Simulation summary

| formula | symmetry | case | theory | remark | result |
|---|---|---|---|---|---|
| monoclinic SbPO4 (antimony orthophosphate) | P2_1/m | (0 1 0) facet, 10.9 Å thick film | MACE-MPA-0 (machine-learned potential) | doubtful | surface energy 0.15 J m⁻² |
| tetragonal AsCaSY(1 1 0) surface | P4/mmm | 11.4 Å thick film | GGA-PBEsol | - | E_vac − E_CBM 3.73 eV |
| rhombohedral Ge4SeSnTe4(11-20) surface | R3m | 4.2 Å thick film | LDA | - | valence band maximum below the vacuum level 5.00 eV |
| monoclinic ordered Si0.5Sn0.5 | Cm | - | r²SCAN | - | unit cell dimension a 7.372 Å; b lattice parameter 12.77 Å; lattice constant c 17.50 Å |